Simulation summary

| compound | case | functional | remark | energy change on reactive adsorption of the gas-phase molecule (negative if exothermic) [eV] |
|---|---|---|---|---|
| Hf(NEt2)4 adsorbed on α-cristobalite SiO2(101) with 4.9 single silanols per nm² | coverage 0.61 per nm², reacted: HfC16H41N4 (with H from the surface, on O) | r2SCAN+rVV10 | this method missed its lab check; other products may be lower | -1.95 |
| HCOOH at bare θ-TaN(0001) with Ta termination | coverage 1.12 per nm², reacted: split into CH2O (on Ta) and O (on Ta), 1 C-O bond opened | r2SCAN+rVV10 | this method missed its lab check; the surface is metastable, as it has a lower form; other products may be lower | -5.41 |
| HCOOH adsorbed on amorphous Al2O3 with 7.2 OH per nm² | coverage 0.90 per nm², reacted: split into CHO2 (on Al) and H (on O), 1 O-H bond opened | RPBE-D3//r2SCAN+rVV10 | not checked against measurements; one small patch, and a learned potential made the glass; the surface is metastable, as it has a lower form; other products may be lower | -1.11 |
| Si₂Cl₆ on the clean Ti-terminated TiN(111) surface | coverage 1.08 per nm², reacted: split into Si2 (on Ti) and 6 × Cl (on Ti), 6 Si-Cl bonds opened | r2SCAN+rVV10 | this method missed its lab check; the slab's magnetism is unchecked; the slab's magnetism is probably much exaggerated; other products may be lower | -13.27 |
| SiH₃(NiPr₂) on an unpassivated Si(100) wafer surface, p(2×2) with buckled dimers | coverage 0.85 per nm², reacted: split into SiC6H16N (on Si) and H (on Si), 1 Si-H bond opened | r2SCAN+rVV10 | this method missed its lab check; other products may be lower | -2.63 |
| GeH₄ adsorbed on the bare (111) facet of Ir | coverage 0.98 per nm², reacted: split into GeH (on Ir) and 3 × H (on Ir), 3 Ge-H bonds opened | r2SCAN+rVV10 | this method missed its lab check | -3.53 |
| GeH4 adsorbed on bare W(110) | coverage 0.88 per nm², reacted: split into GeH (on W) and 3 × H (on W), 3 Ge-H bonds opened | RPBE | the same calculation in r2SCAN+rVV10 missed its lab check | -3.67 |
| trisilylamine adsorbed on bare CoSi2(111), ending in a Si-Co-Si trilayer | coverage 0.91 per nm², reacted: split into Si3NH7 (on Co and Si), H (on Co) and H (on Co and Si), 2 Si-H bonds opened | rev-vdW-DF2 | not checked against measurements; other products may be lower | -3.11 |
| SiH₃(NiPr₂) adsorbed on the bare (110) facet of Mo | coverage 0.89 per nm², reacted: split into SiC6H16N (on Mo) and H (on Mo), 1 Si-H bond opened | vdW-DF2 | the same calculation in r2SCAN+rVV10 missed its lab check; other products may be lower | -2.09 |
| NMe3 adsorbed on Co(0001), with a full layer of H in fcc hollows | coverage 1.19 per nm², reacted: C3H10N (with H from the surface, unbound) | r2SCAN+rVV10 | not checked against measurements; other products may be lower | -0.66 |
| SiH2(NMe2)2 adsorbed on bare Ru(0001) | coverage 0.99 per nm², reacted: split into SiC4H13N2 (on Ru) and H (on Ru), 1 Si-H bond opened | rev-vdW-DF2 | the same calculation in r2SCAN+rVV10 missed its lab check; other products may be lower | -3.74 |
| adsorbed SiH₂I₂ on amorphous InGaZnO₄ at an OH coverage of 6.9 groups per nm² | coverage 0.86 per nm², reacted: split into SiH2 (on O), I (on Zn) and I (on In), 2 I-Si bonds opened | r2SCAN+rVV10 | not checked against measurements; one small patch, and a learned potential made the glass; the surface is metastable, as it has a lower form; other products may be lower | -3.65 |
| O3 adsorbed on bare InP(110) | coverage 0.68 per nm², reacted: split into 3 × O (on In and P), 2 O-O bonds opened | rev-vdW-DF2//r2SCAN+rVV10 | the same calculation in r2SCAN+rVV10 missed its lab check; other products may be lower | -8.99 |
| AlHMe2 adsorbed on hydroxylated anatase TiO2(001), with 4.7 terminal OH per nm² | coverage 0.78 per nm², reacted: split into AlCH3 (on O) and CH4 (unbound), 1 Al-H and 1 Al-C bonds opened and 1 C-H bond formed | HSE06-D3//r2SCAN+rVV10 | not checked against measurements; electrons probably enter the slab's conduction band, so it's sensitive to the cell and method; the real surface's reconstruction is left out; counts from the monomer, though the vapour can be largely dimers; other products may be lower | -2.33 |
| TiCl₄/RuAl(110), clean surface | coverage 1.00 per nm², reacted: split into TiCl3 (on Al and Ru) and Cl (on Al and Ru), 1 Ti-Cl bond opened | vdW-DF2 | the same calculation in r2SCAN+rVV10 missed its lab check; other products may be lower | -1.67 |
| HCl adsorbed on hydroxylated monoclinic ZrO₂(-111), with 2.3 terminal OH, 2.3 bridging OH and 2.3 H₂O per nm² | coverage 0.75 per nm², reacted: split into Cl (on Zr) and H (on O), 1 Cl-H bond opened | HSE06-D3//r2SCAN+rVV10 | not checked against measurements; other products may be lower | -1.81 |
| MoF₆ on unpassivated C54-TiSi₂(001) | coverage 0.64 per nm², reacted: split into MoF4 (on Si and Ti) and 2 × F (on Ti), 2 Mo-F bonds opened | optB88-vdW | not checked against measurements; the thin slab distorts; the surface is metastable, as it has a lower form; other products may be lower | -6.96 |
| N₂O/Si₀.₅Ge₀.₅(100)-p(2×2), bare surface, buckled dimers | coverage 0.82 per nm², reacted: split into N2 (unbound) and O (on Si), 1 N-O bond opened | rev-vdW-DF2//r2SCAN+rVV10 | the same calculation in r2SCAN+rVV10 missed its lab check; one random arrangement of the alloy; other products may be lower | -4.05 |
| O₃/NiAl(110), clean surface | coverage 1.08 per nm², reacted: split into 3 × O (on Al and Ni), 2 O-O bonds opened | rev-vdW-DF2 | the same calculation in r2SCAN+rVV10 missed its lab check; other products may be lower | -11.26 |
| ClF3 adsorbed on bare MgO(100) | coverage 0.71 per nm², reacted: split into F2Cl (on Mg) and F (on Mg), 1 Cl-F bond opened | RPBE-D3//r2SCAN+rVV10 | not checked against measurements; other products may be lower | -1.62 |
| F2 adsorbed on bare Rh(111) | coverage 1.01 per nm², reacted: split into 2 × F (on Rh), 1 F-F bond opened | vdW-DF2 | the same calculation in r2SCAN+rVV10 missed its lab check | -5.28 |
| SiMe3Cl adsorbed on bare bixbyite In2O3(111) | coverage 0.56 per nm², reacted: split into SiC3H9 (on O) and Cl (on In), 1 Si-Cl bond opened | RPBE-D3//r2SCAN+rVV10 | not checked against measurements; other products may be lower | -2.42 |
| TiCl₄/IrO₂(110), clean surface | coverage 0.83 per nm², reacted: split into TiCl3 (on Ir and O) and Cl (on Ir), 1 Ti-Cl bond opened | rev-vdW-DF2 | the same calculation in r2SCAN+rVV10 missed its lab check; the thin slab distorts; other products may be lower | -4.88 |
| O₃/In₀.₅Ga₀.₅As(110), clean surface | coverage 0.69 per nm², reacted: split into O2 (on As and Ga) and O (on As and Ga), 1 O-O bond opened | RPBE-D3//r2SCAN+rVV10 | the same calculation in r2SCAN+rVV10 missed its lab check; the alloy is an ordered stand-in; other products may be lower | -3.82 |
| Ta(NMe2)5 adsorbed on β-Si3N4(0001) with 6.0 OH and 6.0 NH per nm² | coverage 0.67 per nm², reacted: TaC10H31N5 (with H from the surface, unbound) | HSE06-D3//r2SCAN+rVV10 | not checked against measurements; the surface is metastable, as it has a lower form; other products may be lower | -1.43 |
| acetylacetone (enol) adsorbed on hydroxylated monoclinic HfO2(-111), with 2.3 terminal OH, 2.3 bridging OH and 2.3 H2O per nm² | coverage 0.76 per nm², reacted: split into C5H7O2 (on Hf) and H (on O), 1 O-H bond opened | rev-vdW-DF2//r2SCAN+rVV10 | not checked against measurements; other products may be lower | -1.11 |
| acetic acid adsorbed on hydroxylated hexagonal La2O3(0001), with 10.0 OH per nm² | coverage 0.83 per nm², reacted: split into C2H3O2 (on La) and H (on O), 1 O-H bond opened | HSE06-D3//r2SCAN+rVV10 | not checked against measurements; one of several forms of this termination; the surface is metastable, as it has a lower form; other products may be lower | -1.98 |
| adsorbed SiH₂I₂ on a bare β-Ga₂O₃ (010) surface | coverage 0.73 per nm², reacted: split into SiH2 (on O) and 2 × I (on Ga), 2 I-Si bonds opened | rev-vdW-DF2//r2SCAN+rVV10 | not checked against measurements; the surface is metastable, as it has a lower form; other products may be lower | -4.56 |
| AlMe3 adsorbed on GaN(10-10), with one F on each top Ga and one H on each top N | coverage 1.01 per nm², reacted: split into AlC2H6F (with F from the surface, on F) and CH3 (on Ga), 1 Al-C bond opened | RPBE-D3//r2SCAN+rVV10 | not checked against measurements; counts from the monomer, though the vapour can be largely dimers; other products may be lower | -2.38 |
| WF₆ precursor or reactant on a fluorinated hexagonal wurtzite ZnO(10-10) surface with 11.9 fluorine atoms per nm² | coverage 0.75 per nm², reacted: split into WF5 (on O and Zn) and F (on Zn), 1 W-F bond opened | HSE06-D3//r2SCAN+rVV10 | not checked against measurements; the surface is metastable, as it has a lower form; other products may be lower | -0.87 |
| WF₆ adsorbed on the bare (110) facet of Ta | coverage 0.81 per nm², reacted: split into WF4 (on Ta) and 2 × F (on Ta), 2 W-F bonds opened | r2SCAN+rVV10 | this method missed its lab check; other products may be lower | -6.19 |
| HBr adsorbed on the bare (111) facet of Pd | coverage 0.95 per nm², reacted: split into Br (on Pd) and H (on Pd), 1 Br-H bond opened | rev-vdW-DF2 | the same calculation in r2SCAN+rVV10 missed its lab check | -2.00 |